Compound, Symmetry, Method, Formation energy per atom [eV atom⁻¹]
ZrSb2O6F2, P-3m1, r2SCAN+D3(BJ), -2.13
Hg3Zn2CdS3Se3, Cm, r2SCAN meta-GGA, -0.51